Q: What does PBEsol + transition-state theory with r2SCAN vibrations give for a vacancy on the gold sublattice (V_{Au}) in Al2Au (No. 225) (remark: the same calculation in r2SCAN missed its lab check on diffusion in compounds)?
A: The log₁₀ of the defect's own diffusivity (cm²/s, not multiplied by defect concentration) at 300 °C is -17.2.

Task: estimate the ωB97M-V//ωB97X-D3(BJ) result for gaseous HfFCl (name: chlorofluorohafnium) (remark: not checked against measurements).
Answer: ionization energy without geometry relaxation 8.08 eV, adiabatic ionization energy 7.66 eV, EA_v 0.94 eV and adiabatic electron affinity (EA_a) 1.11 eV